Nb₂HfC₃ (P6₃mc), nonmagnetic calculation by DFT-r2SCAN -> shear elastic modulus 208 GPa, Young's modulus 503 GPa
vanadium pentoxide (P2₁/m), nonmagnetic calculation by r2SCAN+rVV10 -> shear elastic modulus 29.2 GPa, Young's modulus 74.1 GPa
YAlB₂O₆ (R-3) by DFT-r2SCAN -> shear elastic modulus 87 GPa, Young's modulus 225 GPa
TaNi₂O₄ (P2/m) by r2SCAN+U -> shear elastic modulus 34 GPa, Young's modulus 93 GPa
Pd₉CoNb₂ (I4/mmm) by DFT-r2SCAN -> shear elastic modulus 81 GPa, Young's modulus 213 GPa
NiPd2Zn (I4/mmm) by DFT-r2SCAN -> shear elastic modulus 54 GPa, Young's modulus 146 GPa
V₃LaSb₄ (Cm) by DFT-r2SCAN -> shear elastic modulus 51 GPa, Young's modulus 122 GPa
Ca5(BO3)3F (Cm) by DFT-r2SCAN -> shear elastic modulus 37 GPa, Young's modulus 97 GPa
Mn2Fe3F13 (Cmmm) by r2SCAN+U -> shear elastic modulus 36 GPa, Young's modulus 95 GPa
CuCsTe₄ (P2₁3) by r2SCAN+rVV10 -> shear elastic modulus 5 GPa, Young's modulus 13 GPa
o-lutetium manganite by DFT-r2SCAN -> shear elastic modulus 80 GPa, Young's modulus 209 GPa
Mo3O4 (I41/amd) by r2SCAN+U -> shear elastic modulus 45 GPa, Young's modulus 122 GPa
SnCo₃Fe₂ (P-3m1) by DFT-r2SCAN -> shear elastic modulus 95 GPa, Young's modulus 243 GPa
MnAlO3(OH) (Pm) by DFT-r2SCAN -> shear elastic modulus 148 GPa, Young's modulus 356 GPa
Tl8PbInTe6 (I4/m) by r2SCAN+rVV10 -> shear elastic modulus 16.3 GPa, Young's modulus 42 GPa
Th₂CrN₄ (I4/mmm) by DFT-PBEsol -> shear elastic modulus 130 GPa, Young's modulus 331 GPa
PbMnO₄B (Pnma) by r2SCAN+U+rVV10 -> shear elastic modulus 36.4 GPa, Young's modulus 94.6 GPa
Fe₄SrO₇ (C2/c) by r2SCAN+U -> shear elastic modulus 26 GPa, Young's modulus 72 GPa
VSnInNa₃O₆ (C2) by r2SCAN+U -> shear elastic modulus 67 GPa, Young's modulus 167 GPa
TcBaO₃ (P6₃mc) by DFT-r2SCAN -> shear elastic modulus 57 GPa, Young's modulus 149 GPa
BePt₄Pd₆Co₄ (I4/mmm) by DFT-r2SCAN -> shear elastic modulus 69 GPa, Young's modulus 186 GPa
CuTiS2 (P3m1) by DFT-r2SCAN -> shear elastic modulus 38 GPa, Young's modulus 100 GPa
InFeO₃ (P6₃mc) by r2SCAN+U -> shear elastic modulus 71 GPa, Young's modulus 190 GPa
Cr₂Tm₂O₇ (P2₁) by r2SCAN+U -> shear elastic modulus 59 GPa, Young's modulus 158 GPa